| Crystal | Space group | Case | Method | Remark | Result |
|---|---|---|---|---|---|
| amorphous SiO2 with 4.1 OH per nm² | - | surface O atom (bonded to Si, and to In of the adsorbate; 0.5 Å below the adsorbate-free surface's top heavy atom; one of 2 alike) beside the adsorbed product of the step O-H* + (O)2InMe* → (O)3In* + CH4 (earlier: InMe3 binds at O-H and loses Me as CH4, then the grafted group loses Me as CH4 to another O-H), coverage 0.69 per nm² | PBEsol ΔSCF on r2SCAN+rVV10 geometries | its lab check passed, but had no case like this; one small patch, and a learned potential made the glass; the surface is metastable, as it has a lower form; the product may have lower forms | O 1s core-electron binding energy (CEBE) from the adsorbate-free substrate's vacuum level on a scale anchored to one measured line 537.32 eV; O 1s relative binding energy (substrate line set to zero) -0.84 eV |
| melt-quenched amorphous InGaZnO₄ (quench rate 3 K/ps) | - | In atom (bonded to 5 O at 2.06 to 2.45 Å), defect-free, quenched sample 4 | DFT-r2SCAN | such values missed their lab check, which had only other elements; a learned potential made the glass | QCC C_Q for In-115 295 MHz; electric field gradient asymmetry parameter 0.23 |
| an isolated pair of neutral Sn and Pt atoms | - | lowest electronic state found, head-on collision, by centre-of-mass energy | scalar-relativistic PBE0 | not checked against measurements | distance of closest approach r0 at E = 1000 eV 0.757 Å; distance of closest approach r0 at E = 3000 eV 0.558 Å |
| MoCp2 adsorbed on Si-terminated Mo3Si(110) | - | - | r2SCAN+rVV10//rev-vdW-DF2 | the same calculation in rev-vdW-DF2 missed its lab check | formation energy referenced to solid Mo and gas-phase CH₄ and H₂ 11.86 eV |
| silicon incorporated on the nickel sublattice at the Σ5 (210) symmetric tilt grain boundary about [001] in CsCl-type NiAl | - | 1.36 solute atoms per nm² | LAK + Landauer transport | the same calculation in r2SCAN missed its lab check on pure metals' clean boundaries; may not be converged | ΔRA relative to the clean boundary 0.078 fΩ m²; ASR (area-specific resistance) 0.930 fΩ m²; mean probability of electron backscattering at the interface 48.5 %; ballistic Landauer conductance per unit area 0.5221 ×10¹⁵ S/m² |
| bare Pt(111) | - | MoCl5 adsorbed on a full inhibitor layer of acetic acid (bound by AcOH → C2H3O2* + ½ H2; 7.2 per nm²), less one molecule per cell,, 1.67 nm² cell | r2SCAN+rVV10 | the adsorbed precursor is ionized, so this holds only at about one per cell | nearest-neighbor distance from the molecule's Cl to inhibitor H 2.61 Å; height of the precursor Mo atom above the topmost heavy atom of the undisturbed layer 3.0 Å; sum of the Bader net atomic charges over the adsorbed molecule -0.74 e |
| Al-Ca compound Al₄Ca | I4/mmm | 0.2 at.% excess Al | PBEsol + transition-state theory with r2SCAN vibrations | the same calculation in r2SCAN missed its lab check on diffusion in compounds; a lower path may exist | local Arrhenius slope −kB ∂ln D/∂(1/T) at 300 °C for net-transport, non-tracer D of whole formula units within the basal plane 2.01 eV; log10 of the mass-transport (not tracer) diffusion coefficient of whole formula units in cm²/s at 100 °C in the basal plane -34.0; log10 of the mass-transport (not tracer) diffusion coefficient of whole formula units in cm²/s at 300 °C in the basal plane -24.5; log10 of the mass-transport (not tracer) diffusion coefficient of whole formula units in cm²/s at 400 °C in the basal plane -21.9 |
| biaxially strained H-covered Si(001)-(2×1), ε = +3.0% | - | reaction H(g) + H* → H2(g) (abstraction by a radical) at a surface Si atom, 2.51 nm² cell | HSE06-D3(BJ)//r2SCAN+rVV10 | not checked against measurements | reaction energy ΔE, separated reactants → separated products -1.11 eV; ΔE_rxn from the separated reactants to the adsorbed products, prior to desorption -1.15 eV; desorption energy of the gaseous product 0.04 eV |
| the reaction SiCl2CH3* → SiClCH3* + Cl* on Si-terminated C54-TiSi2(111) | - | - | optB88-vdW//rev-vdW-DF2 | not checked against measurements | reaction energy with each species adsorbed separately 0.10 eV |
| BaPb3 | R-3m | r2SCAN structure | r2SCAN + spin-orbit coupling | - | ballistic conductance per unit area across the (0001) plane 0.292 ×10¹⁵ S/m²; ballistic conductance per unit area across the (10-10) plane 0.199 ×10¹⁵ S/m²; ballistic conductance per unit area across the (11-20) plane 0.197 ×10¹⁵ S/m²; ballistic conductance per unit area across the (10-11) plane 0.204 ×10¹⁵ S/m² |
| MgAl₂O₄ spinel | - | substitutional chromium impurity at the aluminum site | DFT-r2SCAN | - | shortest Cr–O bond length, q = +1 1.91 Å; off-center distance of the Cr dopant, charge state +1 0.00 Å; shortest Cr–O bond length, q = 0 1.99 Å; off-center distance of the Cr dopant, charge state 0 0.00 Å; shortest Cr–O bond length, q = -1 2.04 Å; off-center distance of the Cr dopant, charge state -1 0.00 Å |
| MgAlSi (magnesium aluminum silicide) | Pnma | - | DFT-PBEsol | not checked against measurements | λe-ph 0.346; λtr along the a axis 0.334; transport electron-phonon coupling constant λtr along b 0.342; c-axis transport electron–phonon coupling constant 0.344; ω_log 21.3 meV |
| reaction InF(NH₂)(g) + e⁻ → InF(g) + NH₂⁺(g) + 2e⁻ | - | - | B2GP-PLYP-D3(BJ)//ωB97X-D3(BJ) | not checked against measurements | reaction threshold energy from thermochemistry at 0 K 11.83 eV |
| cubic GaP | - | substitutional carbon impurity at the gallium site, charge -1, C relaxed off the site, no free-carrier scattering, 1e20 defects/cm³ | r2SCAN + T-matrix and Boltzmann transport | this method missed its lab check on dopants that give free carriers; the defect's scattering is probably a little low | average phonon-defect scattering rate at 0.5 THz 0.021 ns⁻¹; average phonon-defect scattering rate at 1 THz 0.39 ns⁻¹; average phonon-defect scattering rate at 1.5 THz 2.8 ns⁻¹; average phonon-defect scattering rate at 2 THz 18 ns⁻¹; average phonon-defect scattering rate at 3 THz 59 ns⁻¹ |
| Cu adatom on pseudomorphic 2 ML Ag/W(110) | - | - | r2SCAN+rVV10 | a lower site may have been missed; the added element's arrangement is assumed | adatom–surface-atom exchange energy -0.353 eV |
| La5B2N6 | C2/m | r2SCAN structure, axes b < c < a | DFT-PBEsol | - | average Fermi velocity 4.50 ×10⁵ m/s |